Computed values

[HSE06+SOC] In0.125Ga0.875P0.75Sb0.25/Ga0.5In0.5P interface grown on AlAs(001): electron barrier from the first layer into the second = -0.138 eV, hole barrier from the first layer into the second = 0.584 eV, calculated first layer's gap = 1.48 eV, calculated second layer's gap = 1.93 eV
[r2SCAN+rVV10] ZrN (001) (rock salt type)/Ta (110) interface: work of separation = 3.32 J/m², work of adhesion (at most twice the metal's surface energy) = 3.32 J/m², contact angle = 80.8 degrees, spacing = 2.19 Å
[r2SCAN+rVV10 with HSE06 band edges] P63/mmc NbSe2(0001) on Immm LiC(011), fit 3 (remark: this method failed a lab check: a barrier's change between two metals on one substrate): electron barrier = 3.69 eV, hole barrier = 0.953 eV
[r2SCAN+rVV10] monolayer MoSTe stacked on monolayer PtSeTe: binding energy = 15.7 meV/Å², spacing = 3.90 Å, interface dipole = -0.112 eV
[r2SCAN+rVV10] film of cubic AuZn (110) on cubic RbHgF3 (110) (remark: this method failed a lab check: work of separation): work of separation = 1.50 J/m²
[r2SCAN] AlCa3Si3 in C2/m, monoclinic: net magnetic moment = 0.00 μB/atom
[r2SCAN+rVV10 with HSE06 band edges] tetragonal TaTe4 (100)/tetragonal Sr3SiO5 (101) Schottky contact (remark: this method failed a lab check: a barrier's change between two metals on one substrate): electron barrier = 3.63 eV, hole barrier = 1.98 eV
[r2SCAN+rVV10] film of trigonal CaMg2Sb2 (0001) on trigonal Cs2PtC2 (11-20): work of separation = 0.683 J/m², shortest distance across = 2.27 Å, interface dipole = 1.59 eV
[r2SCAN+rVV10] film of rhombohedral Ba3Nb2O8 (0001) on rhombohedral RbDyO2 (0001): work of separation = 0.722 J/m², shortest distance across = 2.69 Å, interface dipole = 1.52 eV
[r2SCAN+rVV10 with HSE06 band edges] P63mc InN(10-10) on R-3 CaPtF6(01-12): valence offset (film less substrate) = 2.42 eV, conduction offset (film less substrate) = -1.55 eV
[r2SCAN+rVV10] film of tetragonal ScPO4 (110) on cubic SrTiO3 (100): work of separation = 0.756 J/m², shortest distance across = 2.04 Å, interface dipole = 1.08 eV
[r2SCAN] SnY2 in Pnma, orthorhombic (remark: the crystal is unstable): energy given off on taking up solid Mg = 0.87 eV per Mg atom
[r2SCAN+rVV10] film of orthorhombic ZrSi (001) on TaN (10-10) [P-62m], lattice match 2: shortest distance across = 2.13 Å
[r2SCAN+rVV10] film of tetragonal TaO2 (100) on rhombohedral Al2O3 (0001): shortest distance across = 1.83 Å, interface dipole = 0.100 eV
[r2SCAN+rVV10] film of tetragonal Nb5Si3 (101) on orthorhombic Ta3N5 (001): shortest distance across = 2.04 Å, interface dipole = 0.269 eV
[r2SCAN+rVV10] film of monoclinic ZnWO4 (010) on tetragonal SnO2 (100), lattice match 2: work of separation = 0.890 J/m², shortest distance across = 1.94 Å, interface dipole = -1.08 eV
[r2SCAN+rVV10 with HSE06 band edges] Fm-3m MgSe(100) on P212121 BaSiO3(001): valence offset (film less substrate) = 3.08 eV, conduction offset (film less substrate) = -0.839 eV
[r2SCAN+rVV10 with HSE06 band edges] cubic CsBr (110)/cubic BaSnO3 (110) stack, lattice match 4: valence offset (film less substrate) = 0.355 eV, conduction offset (film less substrate) = 3.34 eV
[r2SCAN+rVV10] Pmmn TaNi3(001) on P-3m1 Ge2Sb2Te5(0001): shortest distance across = 2.39 Å, interface dipole = 0.503 eV
[r2SCAN+rVV10] I4/mmm Sr2ZnN2(001) on R-3m YOF(01-12), fit 2: work of separation = 0.584 J/m², shortest distance across = 2.32 Å, interface dipole = -1.20 eV
[r2SCAN+rVV10 with HSE06 band edges] monoclinic SrBi2O4 (100)/monoclinic AlNbO4 (110) stack: valence offset (film less substrate) = 0.541 eV, conduction offset (film less substrate) = -1.04 eV
[r2SCAN+rVV10 with HSE06 band edges] trigonal MgBe2N2 (0001)/rhombohedral CaCO3 (0001) stack: valence offset (film less substrate) = 2.58 eV, conduction offset (film less substrate) = 0.875 eV
[r2SCAN+rVV10 with HSE06 band edges] NaCl-type LiH (100)/tetragonal CaHCl (001) stack, lattice match 2: valence offset (film less substrate) = 2.31 eV, conduction offset (film less substrate) = 1.35 eV
[r2SCAN+rVV10 with HSE06 band edges] Pnma CaTiO3(100) on Fd-3m Ca2Ta2O7(110): valence offset (film less substrate) = -1.31 eV, conduction offset (film less substrate) = -1.09 eV
[r2SCAN] AuPt/amorphous HfSiO4 (remark: a learned potential made the glass; this method failed a lab check: effective work function on HfO₂): effective work function = 5.34 eV
[r2SCAN+rVV10] film of tetragonal FeNi (100) on orthorhombic YGe (010): work of separation = 3.25 J/m², shortest distance across = 2.24 Å, contact potential = 0.0587 eV
[r2SCAN+rVV10 with HSE06 band edges] P-3m1 Ho2O2Se(01-11) on Pnma GdGaO3(001) (remark: 4f levels left out): valence offset (film less substrate) = 2.21 eV, conduction offset (film less substrate) = -0.650 eV
[r2SCAN+rVV10 with HSE06 band edges] C-type Gd2O3 (110)/CsCl-type TlCl (110) stack (remark: 4f levels left out): valence offset (film less substrate) = -1.08 eV, conduction offset (film less substrate) = 2.05 eV
[r2SCAN+rVV10] film of cubic Cu3TaS4 (110) on cubic BaF2 (110): work of separation = 0.592 J/m², shortest distance across = 1.93 Å, interface dipole = 1.74 eV
[r2SCAN+rVV10 with HSE06 band edges] orthorhombic Ta3N5 (001)/monoclinic Nb2O5 (100) stack: valence offset (film less substrate) = 2.64 eV, conduction offset (film less substrate) = 0.767 eV
[r2SCAN] Nb6NaTe8 in P-3, trigonal: bulk modulus = 67 GPa
[r2SCAN+rVV10] film of hexagonal Mg (0001) on fluorite-type NiSi2 (111): work of separation = 1.68 J/m², shortest distance across = 2.57 Å, contact potential = -0.785 eV